DFT-HSE06 run on Gd₆TeO₁₂ (R3̄) finished: calculated energy band gap = 4.41 eV